r2SCAN meta-GGA predicts that the (010) surface plane of lisiguangite (BiCuPtS₃) (outermost layer BiCuPtS₃, subsurface BiCuPtS₃, from the bulk band edges) has an electron affinity of 4.56 eV.
HSE06 hybrid DFT predicts that a Zn-site vacancy (V_{Zn}) in Ag1 Al1 Se4 Zn2 (I4̄2m, no. 121) (remark: further charges may be stable) has a transition level above valence band (-1/-2) of 0.81 eV and a transition level below conduction band (-1/-2) of 1.40 eV.